First-principles data

formula; space group; system; theory; V/N [Å3/atom]
Si₈C₇Ge; Pm; uniaxial strain ε = +1.2% along [001]; PET-OMAD-S (machine-learned potential); 11.5
Ti7C2N5; C2/m; C2/m order with 48% unlike pairs; SevenNet-0 (machine-learned potential); 9.7
Nb₄AsP₃; C2; -; PBE; 16.4
Ir₂Sb; Fm3̄m; -; AM05; 17.9